r2SCAN with semicore states run on amorphous In-Ga-Zn oxide (In:Ga:Zn = 3:1:2), Zn atom (bonded to 4 O at 1.94 to 2.08 Å), defect-free, quenched sample 1 (remark: such values missed their lab check; a learned potential made the glass) finished: nuclear quadrupole coupling constant C_Q of ⁶⁷Zn = 17.4 MHz
HSE06 ΔSCF on r2SCAN+rVV10 geometries run on unpassivated germanium (100) in the p(2×2) tilted-dimer structure, O atom (bonded to 2 Ge of the surface) of reacted N2O (split into N2 (with no bond to the surface) and O (on Ge)), surface concentration Γ = 0.78 nm⁻² (remark: other products may be lower) finished: O 1s core ionization energy (relative to the vacuum level of the surface with no adsorbate, calibrated using one experimental peak) = 534.66 eV